Calculated properties

| crystal | symmetry | functional | remark | DOS within ~0.2 eV of EF [states/eV per atom] |
|---|---|---|---|---|
| La2PbSnO6 | P4/mmm | TPSS | doubtful | 0.684 |